First-principles data

crystal	symmetry	theory	K_0 [GPa]
C4H6CuN6Na2O4	P2/c	r2SCAN+rVV10	24
cheremnykhite (Pb3Zn3V2TeO14)	-	r2SCAN meta-GGA	64
Ti5CoRh4	P4/mmm	r2SCAN meta-GGA	185
Sr2CuO2F2	I4/mmm	r2SCAN meta-GGA	102
Rb2HgO2	I4/mmm	r2SCAN meta-GGA	29
LaAg4In8	I4/mmm	r2SCAN meta-GGA	64
MgAu2Zn2Ga2	C2/m	r2SCAN meta-GGA	88
YSc2Ga9	P4/mmm	r2SCAN meta-GGA	79